Calculated properties

At the PBEsol on rescaled r2SCAN geometries level, a substrate-free layer, 1.13 nm thick, parallel to the (11-20) plane of hexagonal molybdenum phosphide (P-6m2) (slab of 7 atomic layers, ordered Cl adlayer (5.6 atoms/nm²) on the top surface) (remark: functionals differ widely on its moments) shows a highest atom-resolved magnetic moment of 0.06 μ_B, a minimum atomic magnetic moment m_min (negative when opposite to the largest moment) of 0.00 μ_B and a sum of local magnetic moments per 15-atom cell of 0.09 μ_B.
At the RPBE//r2SCAN+rVV10 level, the reaction Zr(CH3)* + 3 F* → Zr vacancy + ZrF3(CH3)(g) at a top Zr atom (originally bonded to 6 F; already out on the surface, 6.4 Å from its lattice site) on ZrO2(-111) (monoclinic, fluorinated surface, 18.0 F/nm²) (rebuilt surface, 1.33 nm² simulation cell) (remark: not checked against measurements; includes a rearrangement of the surface; the surface has many rebuilt forms, and lower ones may exist; the surface is metastable, as it has a lower form) shows an energy to desorb the etch product of -1.16 eV.
According to PBE0-D3(BJ) on r2SCAN+rVV10 geometries, one NH3 molecule in non-crystalline As2Se3 (min.-energy site, 1 cell, d(center–nearest atom) = 2.56 Å in pristine glass, min. contact d(N···As) = 2.50 Å) (remark: not checked against measurements; a learned potential made the glass) has an incorporation energy E_inc (free-gas reference, negative means bound) of -0.58 eV.
At the ωB97M-V/C-PCM//B3LYP-D4 level, the aqueous cleavage of the Sn-O bond of Sn(CH3)(OH)2-OSn(OH)2CH3 (a cluster model of a tin-oxo resist) by H2PO4⁻ (1 M etchant, 3 more waters treated explicitly, bond from the metal to the incoming group forms first) (remark: this method missed its lab check; the change with temperature is unreliable; rough, as its top isn't a saddle; the metal has fewer neighbors than in many solids, so may react far more easily than its film; the metal may hold too few waters; ωB97M-V's barriers on metals are below measured ones; forms with a further bridge, which can be much lower, were left out) shows a log10 of the per-bond transition state theory rate in s⁻¹ at 80 °C in 1 M etchant of 10.2 and a log10 of the per-bond transition state theory rate in s⁻¹ at 160 °C in 1 M etchant of 10.7.